Q: What does SevenNet-l3i5 (machine-learned potential) give for Hg₂Zn₂Se₂TeS (space group R3m)?
A: The elastic stiffness c44 is 14.05 GPa, the highest Γ-point phonon frequency of the simulation cell is 240.8 cm^-1, the Poisson's ratio (Voigt–Reuss–Hill average) is 0.347, the polycrystalline longitudinal elastic wave velocity vl is 3.194 km/s, the polycrystalline transverse sound velocity is 1.547 km/s and the Debye temperature derived from elastic moduli is 171.1 K.

Q: What does LDA give for the (110) surface of TaNbSe8 (space group P422) (8.3 Å film) (remark: doubtful: it includes the strain energy of another functional's geometry)?
A: The surface energy per unit area is 0.33 J/m^2.

Task: estimate the PBEsol result for InGa3Sb4 (space group Pmm2).
Answer: E_f -0.10 eV per atom

In the lab, In0.5Ga0.5P (alloy, F-43m) shows a band gap of 1.9 eV (298 K, direct, random alloy (disordered Ga/In)).
Task: estimate the mBJ result for CuAu-type In₀.₅Ga₀.₅P.
Answer: computed Eg 1.77 eV

Task: estimate the RPBE result for a neutral S_Se center in LiCrSSe (space group R3m) (periodic cell with 28 atoms).
Answer: cell spin magnetic moment 21 μ_B and highest spin magnetic moment among all atomic sites 2.977 μ_B

Task: estimate the PBE result for La₃ScIn₂ (space group P3̄m1).
Answer: lattice parameter a 5.553 Å, unit-cell edge length c 6.946 Å, mass per unit volume 6.188 g cm⁻³, average nearest-neighbor distance 3.297 Å and shortest interatomic contact 3.210 Å

Task: estimate the PET-OMAD-S (machine-learned potential) result for Au₃Ag₂ (space group Immm).
Answer: E_f -0.03 eV per atom

Q: What does Stillinger-Weber (force field) give for Cd₂HgSeTe₂ (space group Imm2)?
A: The K0 is 46 GPa.